Computed values

[r2SCAN+rVV10] amorphous InGaZnO4, reaction Ga-O + H2O → Ga-OH + H-O of one molecule with one Ga-O bond, at one 2.13 Å bond picked for a low transition state, with the attacked Ga bonded to 5 O, and the leaving O to 2 Zn, 1 In and 1 Ga at angles of 93°, 121° and 129° to the bond, in the product (remark: a learned potential made the glass; other bonds change too; the molecule falls apart with no barrier): Bader charge of the attacked Ga = 1.92 e, Bader charge of the leaving O = -1.29 e, Bader charge of the molecule's O = -1.32 e, Bader charge of the transferred H = 0.65 e